First-principles data

Compound, Space group, Case, Theory, Lattice parameter a [Å], b lattice parameter [Å], Unit-cell edge length c [Å], Mean dopant-site bond length (CN = 6) [Å], Relative change in mean atomic volume [%]
Ga2 In5 Se2 Te5, "Cm, #8", "point defect Al_In (site 4 of 5), on 1 of 15 sublattice sites", DFT (r2SCAN), 7.371, 4.261, 24.45, 2.883, -0.708